Relaxed structures from a DFT study of SiH2Cl2 adsorbed on Ni-terminated δ-Ni2Si(100) (axes b < a < c) precovered with 5.7 CO per nm²

They can include metastable forms and reference structures, such as a clean host or a free molecule. Learned potentials proposed many of the starting structures, and made any amorphous part.

A slab (C6Cl2H2Ni48O6Si25), relaxed in rev-vdW-DF2 with the first 32 atoms held:
89
Lattice="10.2355 0 0 -0.551 10.2207 0 0 0 27.5" pbc="T T F"
Ni 0.311 1.679 6
Ni 7.85 4.234 6
Ni 5.154 6.789 6
Ni 2.457 9.344 6
Ni 4.737 0.949 6.646
Ni 2.041 3.504 6.646
Ni 9.58 6.059 6.646
Ni 6.883 8.614 6.646
Si 9.008 0.055 6.872
Si 6.311 2.61 6.872
Si 3.615 5.165 6.872
Si 0.918 7.72 6.872
Si 2.542 1.332 7.232
Si -0.155 3.887 7.232
Si 7.384 6.443 7.232
Si 4.687 8.998 7.232
Ni 8.507 2.226 7.459
Ni 5.81 4.782 7.459
Ni 3.114 7.337 7.459
Ni 0.417 9.892 7.459
Ni 6.777 0.401 8.104
Ni 4.081 2.956 8.104
Ni 1.384 5.511 8.104
Ni 8.923 8.067 8.104
Ni 0.762 2.154 8.508
Ni 8.3 4.709 8.508
Ni 5.604 7.264 8.508
Ni 2.907 9.819 8.508
Ni 9.268 0.329 9.154
Ni 6.571 2.884 9.154
Ni 3.874 5.439 9.154
Ni 1.178 7.994 9.154
Si 5.005 1.229 9.29
Si 2.305 3.792 9.309
Si 9.853 6.338 9.309
Si 7.148 8.896 9.29
Si 8.75 2.483 9.735
Si 6.053 5.04 9.746
Si 3.359 7.596 9.727
Si 0.662 10.148 9.746
Ni 2.789 1.601 9.882
Ni 0.092 4.147 9.902
Ni 7.639 6.704 9.882
Ni 4.93 9.254 9.891
Ni 7.244 0.893 10.644
Ni 4.549 3.449 10.65
Ni 1.866 6.02 10.654
Ni 9.39 8.56 10.65
Ni 0.236 1.619 11.072
Ni 7.795 4.156 11.072
Ni 5.047 6.693 11.126
Ni 2.367 9.232 11.126
Ni 4.661 0.853 11.477
Ni 1.971 3.439 11.514
Ni 9.519 5.986 11.514
Ni 6.792 8.533 11.477
Si 2.462 1.244 12.133
Si 6.195 2.48 12.117
Si 3.515 5.044 12.143
Si 7.301 6.359 12.133
Si 0.803 7.614 12.143
Si 8.333 10.152 12.117
Si 10.016 3.82 12.189
Si 4.58 8.884 12.168
Ni 8.449 2.165 12.584
Ni 5.773 4.703 12.594
Ni 0.34 9.85 12.595
Ni 3.044 7.262 12.696
Ni 6.637 0.253 12.959
Ni 3.962 2.803 12.965
Ni 1.293 5.416 12.994
Ni 8.777 7.94 12.965
H 3.437 7.673 14.15
C 0.927 0.113 14.301
C 8.619 2.345 14.337
C 6.252 4.764 14.301
H 1.076 5.189 14.521
C 3.852 2.397 14.688
Si 2.281 6.457 14.712
C 8.38 7.807 14.688
C 5.842 10.216 14.694
O 0.899 0.514 15.379
O 6.654 4.758 15.379
O 8.722 2.454 15.477
O 3.793 2.06 15.784
O 8.048 7.729 15.786
O 5.655 10.019 15.811
Cl 3.567 5.465 15.983
Cl 1.226 7.692 15.983

A slab (C6Cl2H2Ni48O6Si25), relaxed in rev-vdW-DF2 with the first 32 atoms held:
89
Lattice="10.2355 0 0 -0.551 10.2207 0 0 0 27.5" pbc="T T F"
Ni 0.311 1.679 6
Ni 7.85 4.234 6
Ni 5.154 6.789 6
Ni 2.457 9.344 6
Ni 4.737 0.949 6.646
Ni 2.041 3.504 6.646
Ni 9.58 6.059 6.646
Ni 6.883 8.614 6.646
Si 9.008 0.055 6.872
Si 6.311 2.61 6.872
Si 3.615 5.165 6.872
Si 0.918 7.72 6.872
Si 2.542 1.332 7.232
Si -0.155 3.887 7.232
Si 7.384 6.443 7.232
Si 4.687 8.998 7.232
Ni 8.507 2.226 7.459
Ni 5.81 4.782 7.459
Ni 3.114 7.337 7.459
Ni 0.417 9.892 7.459
Ni 6.777 0.401 8.104
Ni 4.081 2.956 8.104
Ni 1.384 5.511 8.104
Ni 8.923 8.067 8.104
Ni 0.762 2.154 8.508
Ni 8.3 4.709 8.508
Ni 5.604 7.264 8.508
Ni 2.907 9.819 8.508
Ni 9.268 0.329 9.154
Ni 6.571 2.884 9.154
Ni 3.874 5.439 9.154
Ni 1.178 7.994 9.154
Si 5.008 1.229 9.297
Si 2.311 3.787 9.291
Si 9.848 6.345 9.294
Si 7.151 8.9 9.305
Si 8.75 2.483 9.728
Si 6.056 5.037 9.743
Si 3.355 7.593 9.739
Si 0.655 10.151 9.746
Ni 2.792 1.593 9.88
Ni 0.092 4.148 9.871
Ni 7.632 6.709 9.884
Ni 4.934 9.256 9.892
Ni 7.25 0.893 10.644
Ni 4.548 3.448 10.656
Ni 1.853 6.009 10.654
Ni 9.385 8.568 10.663
Ni 0.189 1.577 11.133
Ni 7.757 4.118 11.127
Ni 5.068 6.7 11.095
Ni 2.371 9.256 11.098
Ni 4.66 0.868 11.489
Ni 1.949 3.414 11.473
Ni 9.498 5.962 11.477
Ni 6.808 8.537 11.503
Si 2.436 1.226 12.135
Si 6.191 2.481 12.14
Si 9.97 3.771 12.124
Si 3.489 5.035 12.136
Si 7.282 6.338 12.138
Si 0.792 7.587 12.141
Si 4.612 8.915 12.165
Si 8.329 10.151 12.174
Ni 5.735 4.707 12.626
Ni 3.052 7.275 12.608
Ni 0.343 9.811 12.63
Ni 8.413 2.142 12.686
Ni 6.662 0.289 12.985
Ni 3.919 2.808 12.962
Ni 1.244 5.353 12.959
Ni 8.784 7.895 12.972
H 5.446 9.996 14.241
C 5.863 4.958 14.377
C 3.247 7.496 14.353
C 0.577 9.959 14.383
C 3.577 2.619 14.688
C 1.099 5.138 14.711
C 8.701 7.411 14.676
Si 7.201 1.127 14.951
Cl 8.87 2.57 14.961
O 5.92 5.128 15.513
O 3.373 7.646 15.487
O 0.741 10.035 15.518
H 6.199 1.992 15.623
O 3.309 2.502 15.8
O 8.678 7.005 15.751
O 1.033 5.005 15.851
Cl 7.353 10.017 16.372

A slab (C6Cl2H2Ni48O6Si25), relaxed in rev-vdW-DF2 with the first 32 atoms held:
89
Lattice="10.2355 0 0 -0.551 10.2207 0 0 0 27.5" pbc="T T F"
Ni 0.311 1.679 6
Ni 7.85 4.234 6
Ni 5.154 6.789 6
Ni 2.457 9.344 6
Ni 4.737 0.949 6.646
Ni 2.041 3.504 6.646
Ni 9.58 6.059 6.646
Ni 6.883 8.614 6.646
Si 9.008 0.055 6.872
Si 6.311 2.61 6.872
Si 3.615 5.165 6.872
Si 0.918 7.72 6.872
Si 2.542 1.332 7.232
Si -0.155 3.887 7.232
Si 7.384 6.443 7.232
Si 4.687 8.998 7.232
Ni 8.507 2.226 7.459
Ni 5.81 4.782 7.459
Ni 3.114 7.337 7.459
Ni 0.417 9.892 7.459
Ni 6.777 0.401 8.104
Ni 4.081 2.956 8.104
Ni 1.384 5.511 8.104
Ni 8.923 8.067 8.104
Ni 0.762 2.154 8.508
Ni 8.3 4.709 8.508
Ni 5.604 7.264 8.508
Ni 2.907 9.819 8.508
Ni 9.268 0.329 9.154
Ni 6.571 2.884 9.154
Ni 3.874 5.439 9.154
Ni 1.178 7.994 9.154
Si 7.142 8.888 9.238
Si 5.01 1.234 9.327
Si 2.31 3.788 9.302
Si 9.849 6.347 9.326
Si 8.752 2.491 9.734
Si 6.046 5.035 9.746
Si 3.354 7.586 9.746
Si 0.668 10.151 9.734
Ni 2.802 1.597 9.89
Ni 0.095 4.162 9.89
Ni 7.631 6.691 9.884
Ni 4.923 9.257 9.884
Ni 7.231 0.916 10.641
Ni 9.413 8.548 10.641
Ni 4.562 3.442 10.674
Ni 1.844 6.018 10.674
Ni 0.264 1.629 11.071
Ni 7.78 4.164 11.075
Ni 5.045 6.675 11.139
Ni 2.391 9.271 11.075
Ni 6.798 8.524 11.398
Ni 4.7 0.844 11.542
Ni 1.984 3.444 11.497
Ni 9.477 6.016 11.542
Si 8.396 10.211 11.999
Si 2.483 1.255 12.137
Si 10.006 3.825 12.137
Si 6.208 2.446 12.179
Si 3.504 5.049 12.177
Si 7.271 6.362 12.164
Si 0.76 7.609 12.179
Si 4.613 8.881 12.164
Ni 8.458 2.184 12.58
Ni 5.764 4.679 12.617
Ni 3.014 7.285 12.617
Ni 0.377 9.841 12.58
Ni 6.783 0.128 12.966
Ni 3.952 2.816 12.996
Ni 1.25 5.376 12.996
Ni 8.65 8.057 12.966
C 8.692 2.544 14.302
C 0.726 10.092 14.302
C 6.042 4.622 14.369
C 2.943 7.559 14.369
H 6.541 0.071 14.472
H 8.607 7.813 14.471
Si 7.255 9.006 14.549
C 3.717 2.597 14.741
C 1.037 5.136 14.741
O 1.591 0.032 15.395
O 8.836 2.866 15.395
O 6.234 4.482 15.493
O 2.794 7.742 15.494
Cl 5.972 7.652 15.471
O 3.562 2.468 15.872
O 0.91 4.981 15.872
Cl 8.165 9.966 16.151

A slab (C6Cl2H2Ni48O6Si25), relaxed in rev-vdW-DF2 with the first 32 atoms held:
89
Lattice="10.2355 0 0 -0.551 10.2207 0 0 0 27.5" pbc="T T F"
Ni 0.311 1.679 6
Ni 7.85 4.234 6
Ni 5.154 6.789 6
Ni 2.457 9.344 6
Ni 4.737 0.949 6.646
Ni 2.041 3.504 6.646
Ni 9.58 6.059 6.646
Ni 6.883 8.614 6.646
Si 9.008 0.055 6.872
Si 6.311 2.61 6.872
Si 3.615 5.165 6.872
Si 0.918 7.72 6.872
Si 2.542 1.332 7.232
Si -0.155 3.887 7.232
Si 7.384 6.443 7.232
Si 4.687 8.998 7.232
Ni 8.507 2.226 7.459
Ni 5.81 4.782 7.459
Ni 3.114 7.337 7.459
Ni 0.417 9.892 7.459
Ni 6.777 0.401 8.104
Ni 4.081 2.956 8.104
Ni 1.384 5.511 8.104
Ni 8.923 8.067 8.104
Ni 0.762 2.154 8.508
Ni 8.3 4.709 8.508
Ni 5.604 7.264 8.508
Ni 2.907 9.819 8.508
Ni 9.268 0.329 9.154
Ni 6.571 2.884 9.154
Ni 3.874 5.439 9.154
Ni 1.178 7.994 9.154
Si 5.002 1.225 9.305
Si 2.303 3.783 9.304
Si 9.844 6.336 9.304
Si 7.144 8.893 9.305
Si 6.061 5.044 9.722
Si 0.665 10.156 9.723
Si 8.723 2.454 9.805
Si 3.331 7.565 9.803
Ni 2.8 1.606 9.899
Ni 0.066 4.121 9.891
Ni 7.643 6.716 9.899
Ni 4.908 9.23 9.9
Ni 7.167 0.812 10.567
Ni 1.774 5.923 10.562
Ni 4.576 3.479 10.672
Ni 9.417 8.591 10.673
Ni 0.34 1.618 11.07
Ni 7.791 4.26 11.065
Ni 5.186 6.721 11.072
Ni 2.389 9.372 11.068
Ni 4.699 0.904 11.509
Ni 2 3.47 11.51
Ni 9.547 6.018 11.51
Ni 6.84 8.577 11.511
Si 2.497 1.292 12.176
Ni 8.474 2.193 12.225
Si 6.231 2.53 12.159
Si -0.182 3.861 12.201
Si 3.546 5.083 12.166
Si 7.345 6.399 12.175
Ni 3.082 7.303 12.216
Si 0.841 7.648 12.162
Si 4.651 8.96 12.213
Si 8.382 10.192 12.168
Ni 5.8 4.76 12.657
Ni 0.398 9.878 12.657
Ni 6.731 0.355 12.955
Ni 3.987 2.859 12.996
Ni 1.349 5.476 12.954
Ni 8.831 7.969 12.996
C 6.049 4.93 14.4
C 0.628 10.074 14.405
C 6.658 0.296 14.721
C 3.778 2.653 14.742
C 1.322 5.443 14.721
C 8.63 7.747 14.74
Cl 9.138 2.773 15.337
O 6.211 5.013 15.538
O 0.774 10.177 15.541
O 6.608 0.26 15.87
O 3.637 2.516 15.876
O 1.317 5.437 15.872
O 8.493 7.589 15.872
Si 8.846 3.404 17.297
H 8.888 4.883 17.305
H 7.558 2.834 17.755
Cl 0.133 2.669 18.454

A slab (C6Cl2H2Ni48O6Si25), relaxed in rev-vdW-DF2 with the first 32 atoms held:
89
Lattice="10.2355 0 0 -0.551 10.2207 0 0 0 27.5" pbc="T T F"
Ni 0.311 1.679 6
Ni 7.85 4.234 6
Ni 5.154 6.789 6
Ni 2.457 9.344 6
Ni 4.737 0.949 6.646
Ni 2.041 3.504 6.646
Ni 9.58 6.059 6.646
Ni 6.883 8.614 6.646
Si 9.008 0.055 6.872
Si 6.311 2.61 6.872
Si 3.615 5.165 6.872
Si 0.918 7.72 6.872
Si 2.542 1.332 7.232
Si -0.155 3.887 7.232
Si 7.384 6.443 7.232
Si 4.687 8.998 7.232
Ni 8.507 2.226 7.459
Ni 5.81 4.782 7.459
Ni 3.114 7.337 7.459
Ni 0.417 9.892 7.459
Ni 6.777 0.401 8.104
Ni 4.081 2.956 8.104
Ni 1.384 5.511 8.104
Ni 8.923 8.067 8.104
Ni 0.762 2.154 8.508
Ni 8.3 4.709 8.508
Ni 5.604 7.264 8.508
Ni 2.907 9.819 8.508
Ni 9.268 0.329 9.154
Ni 6.571 2.884 9.154
Ni 3.874 5.439 9.154
Ni 1.178 7.994 9.154
Si 5.002 1.224 9.31
Si 2.302 3.783 9.299
Si 9.844 6.335 9.306
Si 7.143 8.894 9.307
Si 6.059 5.044 9.725
Si 0.667 10.154 9.724
Si 8.724 2.454 9.802
Si 3.33 7.565 9.803
Ni 2.801 1.606 9.9
Ni 0.065 4.12 9.899
Ni 7.643 6.717 9.899
Ni 4.906 9.229 9.906
Ni 7.168 0.813 10.565
Ni 1.774 5.924 10.567
Ni 4.575 3.479 10.673
Ni 9.419 8.59 10.672
Ni 0.344 1.614 11.069
Ni 7.79 4.264 11.064
Ni 5.185 6.729 11.068
Ni 2.397 9.373 11.066
Ni 4.703 0.908 11.517
Ni 2 3.473 11.502
Ni 9.546 6.016 11.511
Ni 6.843 8.583 11.514
Si 2.502 1.297 12.178
Ni 8.476 2.197 12.217
Si 6.233 2.536 12.166
Si -0.184 3.853 12.213
Si 3.543 5.085 12.175
Si 7.345 6.406 12.175
Ni 3.083 7.305 12.221
Si 0.842 7.641 12.168
Si 4.657 8.967 12.224
Si 8.391 10.197 12.168
Ni 5.798 4.767 12.65
Ni 0.409 9.874 12.655
Ni 6.744 0.366 12.959
Ni 3.987 2.868 13.001
Ni 1.344 5.466 12.961
Ni 8.834 7.974 12.996
C 6.055 4.967 14.394
C 0.655 10.066 14.4
C 6.708 0.339 14.728
C 1.222 5.421 14.726
C 8.667 7.751 14.746
C 3.807 2.705 14.758
O 6.227 5.074 15.526
O 0.809 10.171 15.535
O 6.687 0.331 15.878
O 3.695 2.621 15.899
O 1.116 5.397 15.87
O 8.566 7.595 15.881
Cl 3.931 6.058 17.784
H 2.095 4.169 18.973
Si 2.73 5.455 19.347
H 1.753 6.534 19.623
Cl 3.878 5.158 21.024

A slab (C6Ni48O6Si24), relaxed in rev-vdW-DF2 with the first 32 atoms held:
84
Lattice="10.2355 0 0 -0.551 10.2207 0 0 0 27.5" pbc="T T F"
Ni 0.311 1.679 6
Ni 7.85 4.234 6
Ni 5.154 6.789 6
Ni 2.457 9.344 6
Ni 4.737 0.949 6.646
Ni 2.041 3.504 6.646
Ni 9.58 6.059 6.646
Ni 6.883 8.614 6.646
Si 9.008 0.055 6.872
Si 6.311 2.61 6.872
Si 3.615 5.165 6.872
Si 0.918 7.72 6.872
Si 2.542 1.332 7.232
Si -0.155 3.887 7.232
Si 7.384 6.443 7.232
Si 4.687 8.998 7.232
Ni 8.507 2.226 7.459
Ni 5.81 4.782 7.459
Ni 3.114 7.337 7.459
Ni 0.417 9.892 7.459
Ni 6.777 0.401 8.104
Ni 4.081 2.956 8.104
Ni 1.384 5.511 8.104
Ni 8.923 8.067 8.104
Ni 0.762 2.154 8.508
Ni 8.3 4.709 8.508
Ni 5.604 7.264 8.508
Ni 2.907 9.819 8.508
Ni 9.268 0.329 9.154
Ni 6.571 2.884 9.154
Ni 3.874 5.439 9.154
Ni 1.178 7.994 9.154
Si 5.004 1.232 9.301
Si 2.302 3.789 9.321
Si 9.85 6.335 9.32
Si 7.152 8.896 9.301
Si 8.74 2.473 9.745
Si 6.063 5.037 9.735
Si 0.658 10.157 9.735
Si 3.346 7.581 9.794
Ni 2.794 1.604 9.895
Ni 0.069 4.123 9.907
Ni 7.642 6.709 9.895
Ni 4.935 9.259 9.894
Ni 1.79 5.94 10.515
Ni 7.25 0.9 10.665
Ni 4.548 3.494 10.678
Ni 9.435 8.562 10.678
Ni 0.242 1.613 11.078
Ni 7.789 4.159 11.079
Ni 5.176 6.715 11.079
Ni 2.383 9.363 11.078
Ni 4.69 0.899 11.499
Ni 1.981 3.441 11.53
Ni 9.52 5.996 11.53
Ni 6.836 8.564 11.499
Si 6.212 2.513 12.145
Si 8.367 10.171 12.143
Si 2.477 1.283 12.164
Si -0.202 3.838 12.208
Si 3.52 5.066 12.211
Si 7.338 6.375 12.164
Ni 3.056 7.276 12.217
Si 0.825 7.62 12.209
Si 4.622 8.929 12.176
Ni 8.466 2.181 12.595
Ni 5.791 4.741 12.632
Ni 0.378 9.87 12.631
Ni 1.317 5.441 12.859
Ni 6.669 0.287 12.988
Ni 3.979 2.84 13.004
Ni 8.813 7.959 13.003
C 8.673 2.375 14.342
C 6.036 4.942 14.374
C 0.579 10.116 14.373
C 6.463 0.069 14.733
C 8.548 7.824 14.75
C 3.859 2.568 14.75
O 1.247 0.058 15.506
O 8.805 2.49 15.48
O 6.2 5.058 15.507
O 3.782 2.381 15.882
O 8.366 7.735 15.882
O 5.77 10.139 15.865
